## amorphous SiO$_{2}$ with 4.1×10¹⁴ OH/cm², bis(cyclopentadienyl)ruthenium adsorbed on a full inhibitor layer of trimethoxy(propyl)silane (bound by Si(nPr)(OMe)3 + H* → SiC5H13O2* + CH4O; 2.8 per nm²), cell footprint 1.45 nm²
transition-state theory on ωB97M-V//r²SCAN+rVV10 results
remark: not checked against measurements; one patch of a glass that a learned potential made; the slab has a lower form; with estimated vibrations
Arrhenius E$_{des}$ for intact molecular desorption at 250 °C: 0.46 eV
log10 of the molecular desorption rate constant in s⁻¹ at 150 °C: 10.8
log10 of the molecular desorption rate constant in s⁻¹ at 250 °C: 11.9
log10 of the molecular desorption rate constant in s⁻¹ at 350 °C: 12.6